BaLa5Hf12N18 [C2/m] was studied in r2SCAN, where its shear modulus G equals 141 GPa and its Young's modulus of elasticity equals 342 GPa.
Within r2SCAN, YCo14Ni6Al2B6 [R3m] is found to have a shear modulus G of 101 GPa and a Young's modulus of elasticity of 261 GPa.
CdPt3O6 [Cmmm] was studied in r2SCAN, where its shear modulus G equals 77 GPa and its Young's modulus of elasticity equals 207 GPa.
Ti3WC4 [P63/mmc] was studied in PBEsol, where its shear modulus G equals 217 GPa and its Young's modulus of elasticity equals 526 GPa.
Ca4MnSi3 [I4/mcm] was studied in r2SCAN, where its shear modulus G equals 35 GPa and its Young's modulus of elasticity equals 84 GPa.
AlTe [C2/m] was studied in r²SCAN+rVV10, where its shear modulus G equals 13 GPa and its Young's modulus of elasticity equals 33 GPa.
Pd8InB [R-3] was studied in r2SCAN, where its shear modulus G equals 44 GPa and its Young's modulus of elasticity equals 121 GPa.
Within r2SCAN, orthorhombic Sr2Ge [Pnma] is found to have a shear modulus G of 18 GPa and a Young's modulus of elasticity of 45 GPa.
LiBTeO5 [P-1] was studied in r2SCAN, where its shear modulus G equals 87 GPa and its Young's modulus of elasticity equals 217 GPa.
Ba3ZnO [Cmcm] was studied in r2SCAN, where its shear modulus G equals 8 GPa and its Young's modulus of elasticity equals 21 GPa.
CrTa5S4 [Aem2] was studied in r2SCAN, where its shear modulus G equals 67 GPa and its Young's modulus of elasticity equals 169 GPa.
Li4CaLaSbTe2Se [P3m1] was studied in r²SCAN+rVV10, where its shear modulus G equals 24 GPa and its Young's modulus of elasticity equals 60 GPa.
RaSi2S5 [Fd-3m] was studied in r2SCAN, where its shear modulus G equals 13 GPa and its Young's modulus of elasticity equals 35 GPa.
Within r2SCAN, HfVO3 [R-3] is found to have a shear modulus G of 69 GPa and a Young's modulus of elasticity of 183 GPa.
Within r2SCAN, Zr2Mn3Ge [R-3m] is found to have a shear modulus G of 86 GPa and a Young's modulus of elasticity of 186 GPa.
Ti7O13 [C2/m] was studied in r2SCAN, where its shear modulus G equals 72 GPa and its Young's modulus of elasticity equals 192 GPa.